Calculated properties

formula	theory	log10 of the forward rate constant in s⁻¹ (200 °C)	log10 of the forward rate constant in s⁻¹ (300 °C)	log10 of the forward rate constant in s⁻¹ (400 °C)	log10 of the backward rate constant in s⁻¹ (300 °C, per site at unit coverages)
SiH2F* → SiH2* + F* on Ru(0001)	harmonic transition-state theory on RPBE//rev-vdW-DF2	-3.4	-0.6	1.4	9.8